Within DFT-r2SCAN, Ta2HfC3 in P-3m1 is found to have a lowest optical phonon frequency at Γ (imaginary shown as negative) of 85.08 1/cm.
GaAg3La in I4mm was studied in DFT-PBEsol, where its bulk elastic modulus equals 82 GPa.
Within DFT-PBEsol, Sn6Zr in Fm-3m is found to have a bulk elastic modulus of 66 GPa.
iron selenide in P63/mmc was studied in MACE-MPA-0 (machine-learned potential) (remark: without LO-TO splitting), where its top zone-centre optical mode equals 149 1/cm.
Within r²SCAN+SOC, Si2CGe in P-4m2 (uniaxially strained by -1.5% along [100], zero transverse strain) is found to have a DOS within ~0.2 eV of EF of 0.054 states/eV per atom.
pyrochlore scandium disilicate (under 4 GPa pressure) was studied in DD-r²SCANH, where its theoretical bandgap equals 6.8 eV.
ThCdK2Te2S2 in P2/m was studied in r²SCAN+D4, where its mean atomic volume equals 32 Å³/atom.
CaFeO3 in Pm-3m (on the lattice of BaFeO3) was studied in DFT-PBEsol (remark: without LO-TO splitting), where its top zone-centre optical mode equals 455 1/cm.
W2TaTi in Pmmm was studied in DFT-PBEsol, where its DOS within ~0.2 eV of EF equals 1.216 states/eV per atom, its ⟨vF⟩ equals 4.530 10⁵ m/s, its isotropic shear modulus μ (Hill approximation) equals 68.78 GPa, its Young's modulus (Voigt–Reuss–Hill average) equals 188.0 GPa, its ħω_p (directional average) equals 7.505 eV and its ⟨ρλ⟩ (orientational average) equals 5.039 10⁻¹⁶ Ω m².
Sr6S5Se in C2/m was studied in DFT-PBEsol, where its lowest optical phonon frequency at Γ (imaginary shown as negative) equals 96.98 1/cm, its mean high-frequency relative permittivity equals 4.941, its mean κ_lat (T = 300 K) equals 6.978 W/m-K, its orientation-averaged phonon thermal conductivity at room temperature for isotopically pure material equals 7.040 W/m-K and its isotropically averaged refractive index n(λ → ∞) equals 2.223.
SnNi4Ag in F-43m was studied in DFT-PBEsol, where its lowest optical phonon frequency at Γ (imaginary shown as negative) equals 76.65 1/cm.
Within DFT-HSE06, La2MgGeO6 in R-3 is found to have a theoretical bandgap of 6.2 eV.
Within OFR2, Cu3K2RbP2 in R-3m is found to have a theoretical bandgap of 1.3 eV.
Sc6AlN7 in R-3 was studied in DFT-PBEsol, where its lowest optical phonon frequency at Γ (imaginary shown as negative) equals 221.3 1/cm.
Within HISS, Co3RuZr2 in R-3m is found to have an elastic constant C44 of 39.68 GPa, a VRH Poisson's ratio of 0.385, a vL (polycrystal) of 5.466 km/s, a transverse wave speed cT in a polycrystalline solid of 2.363 km/s and an elastic-constant Debye temperature TD of 330.7 K.
VTa2Si2 in P4/mbm was studied in PET-OMAD-S (machine-learned potential), where its mean atomic volume equals 15 Å³/atom.